DFT results

With DFT (r2SCAN), we obtain for orthorhombic MoNi2B4 (Immm, No. 71) a resistivity times mean free path along worst axis of 20.0 ×10⁻¹⁶ Ω m². With DFT (r2SCAN), we obtain for orthorhombic FeNi (Pnma, No. 62) a resistivity times mean free path along worst axis of 13.3 ×10⁻¹⁶ Ω m² and a spin polarisation of current of 88 %. Calculations on orthorhombic Fe2Ni3Al (Cmmm, No. 65) with DFT (r2SCAN) yield a resistivity times mean free path along worst axis of 11.8 ×10⁻¹⁶ Ω m² and a spin polarisation of current of 65 %. With DFT (r2SCAN), we obtain for orthorhombic Sc5Ga2Te2 (Cmce, No. 64) a resistivity times mean free path along worst axis of 58.2 ×10⁻¹⁶ Ω m² and a spin polarisation of current of 90 %. With DFT (r2SCAN), we obtain for tetragonal Mg2TiRh4In (P4/mmm, No. 123) a resistivity times mean free path along worst axis of 22.3 ×10⁻¹⁶ Ω m². Calculations on SrAgZn2In (Imm2) with DFT (r2SCAN) yield a resistivity times mean free path along worst axis of 16.3 ×10⁻¹⁶ Ω m². Calculations on Zr3CoZn (C2/m) with DFT (r2SCAN) yield a resistivity times mean free path along worst axis of 27.3 ×10⁻¹⁶ Ω m². Calculations on orthorhombic CaAg2TeS4 (Imma, No. 74) with DFT (r2SCAN) yield a resistivity times mean free path along worst axis of 816 ×10⁻¹⁶ Ω m². Calculations on tetragonal TiNi14Ga (P4/mmm, No. 123) with DFT (r2SCAN) yield a resistivity times mean free path along worst axis of 15.1 ×10⁻¹⁶ Ω m² and a spin polarisation of current of 46 %. With DFT (r2SCAN), we obtain for orthorhombic Zr5Mn (Cmmm, No. 65) a resistivity times mean free path along worst axis of 23.3 ×10⁻¹⁶ Ω m². Calculations on BaPt4In4 (P42/nmc) with DFT (r2SCAN) yield a resistivity times mean free path along worst axis of 21.6 ×10⁻¹⁶ Ω m². Calculations on BaMnGa2Ge (P4/mmm) with DFT (r2SCAN) yield a resistivity times mean free path along worst axis of 34.8 ×10⁻¹⁶ Ω m². With DFT (r2SCAN), we obtain for rhombohedral Ca2Y2Zn3 (R-3m, No. 166) a resistivity times mean free path along worst axis of 53.9 ×10⁻¹⁶ Ω m². Calculations on tetragonal La2TaRh3Ge4 (P-4m2, No. 115) with DFT (r2SCAN) yield a resistivity times mean free path along worst axis of 32.7 ×10⁻¹⁶ Ω m². With DFT (r2SCAN), we obtain for tetragonal Sr2Ir4GeAs3 (P-4m2, No. 115) a resistivity times mean free path along worst axis of 75.1 ×10⁻¹⁶ Ω m². Calculations on tetragonal MgPd8 (I4/mmm, No. 139) with DFT (r2SCAN) yield a resistivity times mean free path along worst axis of 7.83 ×10⁻¹⁶ Ω m².